Calculated properties

We ran HSE06 on Sr3(BO3)P [P6_3/mmc, No. 194] and found that its calculated VBM–CBM gap is 2.91 eV.

When chalcopyrite MgSnAs2 is calculated with r2SCAN, the calculated VBM–CBM gap is 0.98 eV.

When Mg2CdZnTe4 [I-42m, No. 121] is calculated with G0W0 with spin-orbit coupling, the calculated VBM–CBM gap is 2.69 eV.

When Zn2BeO3 [Imm2, No. 44] is calculated with DD-r²SCANH with spin-orbit coupling, the calculated VBM–CBM gap is 4.83 eV.

We ran r²SCANh on PbMg8Cd15S24 [P1] and found that its calculated VBM–CBM gap is 2.24 eV.

When Ag2ZrTe3 [C2/m, No. 12] is calculated with evGW0, the calculated VBM–CBM gap is 1.02 eV.

We ran DD-r²SCANH with spin-orbit coupling on Mg2CdSe3 [C2/c, No. 15] and found that its calculated VBM–CBM gap is 1.88 eV.

When KCuHfTe3 [Cmcm, No. 63] is calculated with HSE06, the calculated VBM–CBM gap is 0.31 eV.

We ran HSE06+D3 on PbBi2Se4 [R-3m, No. 166] and found that its calculated VBM–CBM gap is 0.70 eV. Experiment gives it a band gap of 0.32 eV.

We ran TASK on MgIn2GeN4 [Pmn2_1, No. 31] and found that its calculated VBM–CBM gap is 2.14 eV.

When LaBO3 [Pnma, No. 62] is calculated with HSE06, the calculated VBM–CBM gap is 6.74 eV.

We ran HSEsol on Cs2HgIBr3 [P2_1/m, No. 11] and found that its calculated VBM–CBM gap is 3.54 eV.

When Bi4TeS5 [C2/m, No. 12] is calculated with r²SCAN+rVV10, the calculated VBM–CBM gap is 0.83 eV.

When Ca2Pd3Ge [R-3m, No. 166] is calculated with r²SCAN+rVV10, the calculated VBM–CBM gap is 0.00 eV.

When K2UO4 [I4/mmm, No. 139] is calculated with HSE06, the calculated VBM–CBM gap is 3.98 eV.

When Pb3ZnNb2O9 [Cm] is calculated with HSE06, the calculated VBM–CBM gap is 3.45 eV.

When PbTe3 [P21/m] is calculated with optB86b-vdW, the calculated VBM–CBM gap is 0.13 eV.

We ran HSE06 on CdInGaO4 [Cmcm, No. 63] and found that its calculated VBM–CBM gap is 2.34 eV.

When MgSnAsP [I2_12_12_1, No. 24] is calculated with HSE06, the calculated VBM–CBM gap is 1.68 eV.

We ran DD-r²SCANH with spin-orbit coupling on La2ReO5 [I4/m, No. 87] and found that its calculated VBM–CBM gap is 2.57 eV.

We ran HSE06 on half-Heusler TiPtGe [F-43m] and found that its calculated VBM–CBM gap is 1.63 eV.

We ran r2SCAN on Sr3AlSbO7 [I4mm, No. 107] and found that its calculated VBM–CBM gap is 1.90 eV.

We ran DD-r²SCANH with spin-orbit coupling on MgHg2Cd2Te5 [C2, No. 5] and found that its calculated VBM–CBM gap is 1.10 eV.

When RbZnBr3 [C2/c, No. 15] is calculated with HSE06, the calculated VBM–CBM gap is 4.29 eV.